First-principles data

compound; symmetry; system; functional; remark; electron affinity (EA) [eV]; experiment
monoclinic BaAu2PbO4(0 1 0) surface; C2/m; film 3.8 angstroms in thickness; PW91; -; 4.66; -
orthorhombic ZnSiN2; Pna21; (100) surface, 7.9 Å film; HSE06@PBE; -; 3.08; -
rhombohedral VGe2Sb(11-20) surface; R3m; film 3.6 angstroms in thickness; DFT (PBEsol); -; 4.49; -
trigonal InGaAlAs3(11-20) surface; P3m1; film 8.2 angstroms in thickness; HSE06@PBE; -; 3.76; -
4H-SnS2; P63mc; sheet, 4 layers; PBEsol+D3(BJ); doubtful; 5.47; SnS2 (P-3m1): electron affinity = 4.24 eV
trigonal B2AlAsSb2(11-20) surface; P3m1; film 3.8 angstroms in thickness; DFT (PBE); -; 4.04; -
chalcopyrite silver indium sulfide(1 1 0) surface; I-42d; film 8.4 angstroms in thickness; HSE06@PBE; -; 4.41; -
tetragonal lanthanum copper oxyselenide(1 0 0) surface; P4/nmm; film 6.0 angstroms in thickness; LAK; -; 2.17; -